Calculated properties

formula & symmetry & case & theory & remark & result \\
\hline
Ba$_2$Cu$_2$O$_3$ & C2/m, monoclinic & - & rVV10 & - & conduction-band effective mass 0.88 m0 \\
AuNi$_4$Tb & F$\bar{4}$3m, cubic & neutral gold-on-nickel antisite, 24-atom supercell & PBEsol & - & average outward displacement of the defect's nearest neighbors 0.074 Å; largest host-atom relaxation distance 0.083 Å \\
Ir$_5$TaW$_4$(110) surface & P4/mmm, tetragonal & d$_{slab}$ = 7.8 Å & v2-sregTM & - & density of states N(E) averaged over approximately E$_F$ ± 0.2 eV 0.941 states/eV per atom \\
ZnMoO4 & C2/c & sheet, 1 layer & vdW-DF-C09 & - & electron affinity 4.76 eV \\
Ta8PdPt & P-1 & - & EAM (force field) & - & bulk modulus B$_0$ 184 GPa \\
BaBr$_6$Ca$_2$(11$\bar{2}$0) surface & P$\bar{3}$1m, trigonal & d$_{slab}$ = 3.7 Å & HSEsol & - & electron affinity 2.26 eV \\
ordered PtSSe$_{0.5}$Te$_{0.5}$ & Cm, monoclinic & - & HSE12 & doubtful: the average over energy may be far from the value at the Fermi level itself, and can even change the other way & density of states N(E) averaged over approximately E$_F$ ± 0.4 eV 0.053 states/eV per atom \\
CdMg4ZnTe6 & Cm & - & SevenNet-l3i5+D3(BJ) (machine-learned potential) & - & arithmetic mean of the Voigt and Reuss shear moduli 11.56 GPa; polycrystalline Young's modulus (Hill) 31.65 GPa; max. Γ phonon freq. (computed cell) 256.0 cm⁻¹; mixing enthalpy with respect to Cm CdZn$_5$Te$_6$ and Cm CdMg$_5$Te$_6$ 6.079 meV atom⁻¹; Poisson's ratio from the Hill-averaged bulk and shear moduli 0.369; longitudinal wave velocity of the polycrystalline aggregate 3.546 km/s \\
GeRb$_2$Zn & Cmcm, orthorhombic & neutral rubidium interstitial, 32-atom host supercell, chemical potentials taken from the elemental phases & PBEsol & - & defect formation energy 1.78 eV \\
NiRuSi$_2$Ta$_2$ & R3m, rhombohedral & - & PBEsol & - & theoretical direct gap E$_g$,dir 0.683 eV \\
BiMgN$_4$SbZn & Pc, monoclinic & - & PBEsol & - & theoretical electronic band gap 0.88 eV \\
AuGaTiZn & Pmmm, orthorhombic & neutral zinc-on-gallium antisite, 32-atom host supercell, chemical potentials taken from the elemental phases & PBEsol & - & defect formation energy 0.55 eV \\
InBi & P-6m2 & Hg substituting for In, 1 in 18 & HSE06 & doubtful & ΔE$_{sub}$ -0.09 eV \\
Sr4Ir2Cd3In & Cm & - & optB88-vdW & - & theoretical electronic band gap 0.00 eV \\
GePtSn & F$\bar{4}$3m, cubic & neutral germanium-on-tin antisite, 24-atom supercell & WC & - & density of states N(E) averaged over approximately E$_F$ ± 0.4 eV 0.415 states/eV per atom \\
NiTi$_2$ & I4/mcm, tetragonal & neutral interstitial nitrogen, 24-atom supercell & r²SCAN & - & density of states N(E) averaged over approximately E$_F$ ± 0.4 eV 1.233 states/eV per atom \\
AsCsNaRb & P6$_3$mc, hexagonal & - & PBEsol & doubtful: the gap is so narrow that the bands may be inverted & conduction-band effective mass 0.12 m0 \\
O$_9$S$_2$U & P$\bar{1}$, triclinic & nitrogen dopant on an oxygen site (site 2 of 9), N doping level: 5.56% & N12-SX & doubtful & theoretical widest band gap in the vicinity of the Fermi level 3.016 eV \\
ordered Ba$_{0.25}$Ca$_{0.75}$Al$_2$ & Cm, monoclinic & neutral calcium interstitial, 36-atom host supercell, chemical potentials taken from the elemental phases & optPBE-vdW & doubtful: it includes the strain energy of another functional's geometry & defect formation energy 3.70 eV \\
Sc8C2O & C2/m & (110) surface, 11.2 Å film & HSEsol & doubtful: it includes the strain energy of another functional's geometry & surface energy per unit area 1.51 J/m² \\
YPt2Si & Pnma & Ge substituting for Si, 1 in 8 & r²SCAN & - & unit-cell edge length a 7.324 Å; cell parameter along the b axis 6.939 Å; unit-cell edge length c 5.523 Å; mean dopant-site bond length (CN = 9) 2.718 Å; relative change in volume per atom 0.569 % \\
GdLa$_2$O$_3$(10$\bar{1}$0) surface & P$\bar{3}$m1, trigonal & d$_{slab}$ = 12.2 Å & r²SCAN & - & surface energy per unit area 1.09 J/m² \\
C$_2$N$_4$Si & Pn$\bar{3}$m, cubic & gold dopant on a silicon site, 1/8 substitution & r²SCAN & - & unit-cell edge length a 6.736 Å; mean dopant-site bond length (CN = 4) 2.052 Å; relative change in volume per atom 4.333 % \\
LuPd2Si2 & I4/mmm & - & optB88-vdW & - & density of states N(E) averaged over approximately E$_F$ ± 0.4 eV 0.474 states/eV per atom \\